Simulation summary

silicon-doped monoclinic HfO2, S.G. P21/c, 6.25% cation-site doping, 1.56% of O sites vacant and uncompensated, relaxed lattice parameters and positions (zero stress), one Hf30Si2O63 SQS, no configurational averaging by HSE06 on r²SCAN+rVV10 geometries (remark: not checked against measurements) -> E − E_Pca2_1 -73.9 meV per formula unit
the reaction CH2N* → HCN* + H* on Mo(111) by optB88-vdW//rev-vdW-DF2 (remark: the same calculation in rev-vdW-DF2 missed its lab check) -> barrier height from the adsorbed reactant to the transition state 0.58 eV
disordered RuO2 layer on Ru(0001), with 3.8 OH per nm² (a model of ruthenium's native oxide) versus amorphous SiO2 with 4.1 OH per nm², initial uptake of MoCl5 with no inhibitor, partial pressure of the precursor: 10 Pa by transition-state theory on rev-vdW-DF2//r²SCAN+rVV10 (no better than guessing on published processes) (remark: this method missed its lab check on sticking probabilities; first steps on ideal surfaces, not a film's selectivity; one patch of a glass that a learned potential made; the slab has a lower form; this approach missed its lab check on selectivity; uptake on SiO2 may be too low; uptake on oxidised Ru may be too high) -> log₁₀(r(oxidised Ru)/r(SiO2)), T = 250 °C 2.0
GaN(10-10) slab, initially bare, with F surface coverage of 18.3 atoms per square nanometre, reaction 1/2 F2(g) → F(surface), periodic surface cell, 0.99 nm² in area by RPBE//r²SCAN+rVV10 (remark: not checked against measurements; a rebuilt layer, which a real surface needn't reach) -> mean energy of reaction for building up this coverage from zero -2.84 eV, average reaction energy from 12.2 per nm² to this coverage -2.59 eV
a-InGaZnO4 obtained at a quenching rate of 270 K ps⁻¹, Ga atom (bonded to 4 O; 3.98 Å from the defect) at an O vacancy (charge +2; the missing O was bonded to 1 In, 1 Ga and 2 Zn; nearest metals In at 2.2 Å, Ga at 2.4 Å, Zn at 2.4 Å, Zn at 2.5 Å and In at 3.6 Å) by DFT (r2SCAN) (remark: such values missed their lab check; a learned potential made the glass) -> C_Q (e²qQ/h) of ⁷¹Ga 4.8 MHz, quadrupolar asymmetry parameter η_Q 0.89
tetragonal (P4mm) BaTiO3(001) sandwiched between short-circuited Au(001) electrodes, 16 cation planes thick, ending in TiO2 below and BaO above, fcc Au strained to fit the film, abrupt single-domain model, polarized toward the top interface, planes counted from the interface that the polarization points away from by r²SCAN+rVV10 (remark: not checked against measurements) -> DOS(E_F) of cation plane 7 2.8e-05 per eV per cation, DOS(E_F) of cation plane 8 2.1e-07 per eV per cation, DOS(E_F) of cation plane 9 7.8e-06 per eV per cation, DOS(E_F) of cation plane 10 1.7e-07 per eV per cation, DOS(E_F) of cation plane 11 5.6e-05 per eV per cation, DOS(E_F) of cation plane 12 3.8e-06 per eV per cation
α-cristobalite SiO2(101) terminated by 4.9 non-geminal single silanol groups per nm², reaction O-H* + SiMe2(NMe2)2 → O-SiMe(NMe2)2* + CH4 (first ligand exchange), slab model with a 1.63 nm² lateral cell by RPBE//r²SCAN+rVV10 (remark: r2SCAN+rVV10 missed its lab check on barriers) -> energy barrier measured from the adsorbed state 2.13 eV, ΔE_TS with reactants at infinite separation as reference 2.18 eV, reverse barrier from the adsorbed products 2.93 eV, energetic span δE, max(E_j − E_i) with state j after state i, desorption included 2.18 eV
atomic I adsorbed on Al/Sc-terminated Al3Sc(111) by detailed balance with unit sticking on optB88-vdW//rev-vdW-DF2 (remark: the same calculation in rev-vdW-DF2 missed its lab check on binding energies) -> log10(k_des/s⁻¹) at 200 °C -18.3, log10(k_des/s⁻¹) at 300 °C -12.7, log10(k_des/s⁻¹) at 400 °C -8.8
β-Si3N4 (space group P63/m), interstitial Rh, net spin 0 μB at charge -1 and 1 μB at charge -2 by DD-r²SCAN (remark: one charge is never the lowest (negative U); such barriers missed their lab check, and real ones can be far lower) -> classical barrier to electron trapping by the defect in charge state -1, from configuration-coordinate curves 0.03 eV, Marcus electron-capture barrier, q = -1 0.02 eV
wurtzite-type GaN with lutetium substituted on 8.33% of the cation sites, (0001) film, -3% epitaxial strain, one Ga44Lu4N48 SQS supercell by r²SCAN+rVV10 -> Q_Bader(Ga), mean 1.67 e, Q_Bader(Lu), mean 1.93 e, Q_Bader(N), mean -1.69 e
adsorbate-free Si(100) with buckled Si-Si dimers in a p(2×2) arrangement, surface Si atom (bonded to 3 Si, and to Cl of the adsorbate; 0.3 Å below the adsorbate-free surface's top heavy atom; one of 2 alike) beside reacted NbCl5 (split into Cl2Nb (on Si) and 3 × Cl (on Si)), adsorbed at an areal density of 0.85/nm² by r²SCAN+rVV10 (remark: other products may be lower) -> lower end of the Si–Si bond-length range 2.35 Å, length of the longest silicon–silicon bond 2.43 Å, distance from surface Si to the bonded Cl atom of the adsorbate 2.07 Å
NH3* dissociation to NH2* + H* on NH/Rh(111) with 6.0 NH species/nm², slab area 1.01 × 10⁻¹⁴ cm² per cell by optB88-vdW//rev-vdW-DF2 (remark: not checked against measurements) -> energy of reaction with all species adsorbed separately 0.33 eV
native copper oxide modeled as Cu2O(100) with 5.6 bridging OH nm⁻², reaction MoOCl4 → MoOCl3* + Cl*, 1.43 nm² of surface per supercell by r²SCAN+rVV10 -> q_Bader of the reacting Cu atom at the transition state 0.66 e, q_Bader of the reacting O atom at the transition state -1.21 e, q_Bader of the reacting Mo atom at the transition state 2.23 e, q_Bader of the reacting Cl atom at the transition state -0.72 e
oxygen interstitial (O_i) in a-In-Ga-Zn-O with In:Ga:Zn = 3:1:2, site with a peroxide configuration at q = 0, O–Ga = 1.89 Å and O–In = 2.25 Å on one O, O–In = 2.29 and 2.31 Å on the other, E_F at the CBM, referenced to ½O2 by HSE06 (relaxed in HSE06) (remark: a learned potential made the glass; not checked against measurements, and a related check on crystals missed; one site in one model; a lower form of another sort isn't counted) -> formation energy in charge state -1 0.89 eV
Σ57 (227)[1-10] symmetric tilt grain boundary in bcc W by DFT (r2SCAN) -> min. W-W interatomic distance, d_min 2.52 Å
gas-phase reaction V(OMe)4 + H2O → V(OH)(OMe)3 + MeOH by CCSD(T)//PBE0-D3(BJ) (remark: not checked against measurements) -> ΔrH(298 K) 15.1 kJ/mol
aqueous scission of the silicon–oxygen bond in SiF3-OSiH3 (a molecular model for SiO2) by H3PO4 in the presence of H3O⁺, 1 M pre-complexed etchant, +3 explicit H2O, associative route by LC-ωPBE-D3(BJ)/SMD//B3LYP-D4 (remark: this method missed its lab check) -> free energy of the pre-reaction complex with respect to the isolated reactants at 25 °C 25.4 kJ/mol, ΔG‡(TS1) vs. separated reactants (Si–O formation, 25 °C) 34.3 kJ/mol, ΔG for forming the first intermediate, an adduct, from the separate reactants at 25 °C 13.3 kJ/mol, relative Gibbs energy of TS2 (hydrogen transfer, 25 °C, separated reactants as zero) 31.9 kJ/mol, Gibbs energy ΔG of the 2nd intermediate (addition complex) relative to the infinitely separated reactants at 25 °C 31.1 kJ/mol, ΔG_PC relative to isolated reactants (T = 25 °C) 23.1 kJ/mol
the aqueous cleavage of the Si-Cl bond of SiH3-Cl by water, 3 further explicit waters, in pure water, associative path by LC-ωPBE-D3(BJ)/SMD//B3LYP-D4 (remark: this method missed its lab check; no saddle was found, so a constrained structure stands in for it) -> ΔG‡(TS1) vs. separated reactants (Si–O formation, 25 °C) 20.3 kJ/mol
Ga–Sb bond cleavage in Ga(OH)2(H2O)-SbH2 (a cluster model of GaSb) by H3PO4 in aqueous solution, 3 added explicit waters, c(etchant) = 1 mol/L, via initial addition of the new group to the metal by ωB97M-V/SMD//B3LYP-D4 (remark: this method missed its lab check; includes the metal's uptake of water; the metal may hold too few waters) -> electronic energy of the post-reactive complex measured from the reactants at infinite separation -68.0 kJ/mol
Mo3Si-on-Mo3Si(110) thermal ALD (Si-terminated starting surface, MoCl4 pulse then SiH2Cl2 pulse), doses: 10 Pa for 2 s then 100 Pa for 10 s, with 5 s purges by a mean-field microkinetic model on rev-vdW-DF2 (worse than guessing on published processes) (remark: this model missed its lab check; some by-products' volatility is assumed; self-limited growth, off the film's composition; the amount may depend on the film's assumed reach) -> net growth per cycle (GPC) of Mo at 200 °C 14 atoms/nm², net growth per cycle (GPC) of Si at 200 °C 27 atoms/nm², net growth per cycle (GPC) of Mo at 300 °C 24 atoms/nm², net growth per cycle (GPC) of Si at 300 °C 48 atoms/nm², net growth per cycle (GPC) of Mo at 400 °C 25 atoms/nm², net growth per cycle (GPC) of Si at 400 °C 49 atoms/nm²
gas-phase dissociative ionization e⁻ + TaCl2(OMe) → TaCl2⁺ + OCH3 + 2 e⁻ by B2GP-PLYP-D3(BJ)//ωB97X-D3(BJ) (remark: not checked against measurements) -> thermochemical threshold at 0 K 12.89 eV
amorphous Ga2O3, one He atom, at one cell's lowest site, centred 2.3 Å from the nearest atom of the undisturbed glass, closest contact He to O 2.38 Å, at rest by r²SCAN+rVV10 (remark: a learned potential made the glass) -> ω_harm of the guest (highest mode, fixed host) 410 cm⁻¹, rigid-host harmonic frequency ω of guest mode 2 (in descending order of frequency) 270 cm⁻¹, 3rd highest harmonic frequency of the guest (host atoms fixed) 180 cm⁻¹
the gas-phase dissociative electron attachment e⁻ + (SiF3)2O → SiF3O + SiF3⁻, parent molecule: hexafluorodisiloxane by ωB97M-V//ωB97X-D3(BJ) (remark: not checked against measurements) -> thermochemical threshold at 0 K 3.89 eV
bare C54-TiSi2(001), C atom (bonded to H, 2 C and Mg, and to Ti of the surface) of intact adsorbed MgCp2, coverage 0.64 per nm² by r²SCAN ΔSCF on r²SCAN+rVV10 geometries (remark: its lab check passed, but had no case like this; the thin slab distorts; the surface is metastable, as it has a lower form; partly dissociated, with a bond stretched by over 18%) -> C 1s binding energy (referenced to the Fermi level, calibrated to one measured line) 284.46 eV
amorphous In-Ga-Zn oxide (In:Ga:Zn = 1:1:4), O atom (bonded to 1 In and 2 Zn; 2.63 Å from the defect) at an O vacancy (charge +2; the missing O was bonded to 1 In and 3 Zn; nearest metals In at 2.0 Å, Zn at 2.4 Å, Zn at 2.4 Å, Zn at 2.5 Å and Zn at 3.1 Å) by HSE06 on r²SCAN geometries (remark: such values missed their lab check; a learned potential made the glass) -> C_Q(¹⁷O) 5.19 MHz
CaF2 (calcium fluoride) (space group #225), interstitial F (F_i), lowest-energy configuration for each charge state by DFT (r2SCAN) (remark: not checked against measurements) -> defect relaxation volume in charge state -1 at E_F = E_VBM 8.5 Å^3, defect relaxation volume in charge state -1 at E_F = E_CBM -2.3 Å^3, biaxial strain coefficient of the formation energy ((001) plane, tensile strain positive) in charge state -1, Fermi energy at the valence-band maximum -68 meV/%, dE^f/dε under [110] uniaxial tension, charge state -1, E_F = E_V -18 meV/%
gas-phase reaction ZrCl4(py) → ZrCl4 + pyridine, py: pyridine by a collision-limit estimate on PBE0-D3(BJ) (remark: not checked against measurements) -> log10 of the upper limit to the high-pressure-limit rate constant (s⁻¹) at 200 °C 7.7, log10 of the upper limit to the high-pressure-limit rate constant (s⁻¹) at 300 °C 9.5, log10 of the upper limit to the high-pressure-limit rate constant (s⁻¹) at 400 °C 10.7
gas-phase dissociative electron attachment e⁻ + ZnCl(NEt2) → Zn(NEt2) + Cl⁻ by ωB97M-V//ωB97X-D3(BJ) (remark: not checked against measurements) -> thermochemical threshold at 0 K 1.11 eV
BaCuP (barium copper phosphide) (space group #194), r²SCAN geometry by r²SCAN+SOC -> Sharvin conductance per unit area through the (0001) plane 0.0488 ×10¹⁵ S/m², Sharvin conductance per unit area through the (10-10) plane 0.0788 ×10¹⁵ S/m², Sharvin conductance per unit area through the (11-20) plane 0.0788 ×10¹⁵ S/m², Sharvin conductance per unit area through the (10-11) plane 0.0760 ×10¹⁵ S/m²
amorphous In-Ga-Zn oxide (In:Ga:Zn = 1:3:6), In atom (bonded to 6 O; 3.86 Å from the defect) at an O vacancy holding two H (charge +2; as one H on metal and a hydroxyl; the missing O was bonded to 1 In, 1 Ga and 2 Zn; nearest metals Ga at 1.9 Å, Zn at 2.0 Å, Zn at 2.2 Å, In at 3.1 Å and Ga at 3.5 Å) by DFT (r2SCAN) (remark: such values missed their lab check, which had only other elements; a learned potential made the glass; the sign means little, as η is near 1) -> ¹¹⁵In quadrupolar coupling constant C_Q -169 MHz, quadrupolar asymmetry parameter η_Q 0.93
K4Au7Ge2 (potassium gold germanide) (space group #166), r²SCAN geometry by r²SCAN + Boltzmann transport with a constant mean free path (remark: not checked against measurements) -> three-axis average of the transverse orbital MR at a field-mean free path product of 100 T nm 1.7 %, three-axis average of the transverse orbital MR at a field-mean free path product of 1000 T nm 40 %, longitudinal Lorentz-force magnetoresistance Δρ/ρ_0 (three-axis mean, B × mean free path = 100 T nm) 1.1 %, longitudinal Lorentz-force magnetoresistance Δρ/ρ_0 (three-axis mean, B × mean free path = 1000 T nm) 32 %
amorphous indium gallium oxide with an atomic In:Ga ratio of 1:1, O atom (bonded to 1 In and 2 Ga; to 2 In and 2 Ga without the defect; 3.35 Å from the defect) at interstitial H (charge +1; as a hydroxyl; nearest metals In at 2.7 Å, In at 2.7 Å, Ga at 2.8 Å, In at 2.8 Å and In at 2.9 Å) by DFT (r2SCAN) (remark: not checked against measurements; a learned potential made the glass; includes a lasting rearrangement of the glass; without the cell's charged background, about 0.2 eV higher per unit of positive charge; with the core hole its sign may differ) -> initial-state contribution to the O 1s binding energy shift from the average over O atoms in the defect-free film -0.34 eV, O 1s binding energy shift in the initial-state approximation, relative to the same atom without the defect -0.20 eV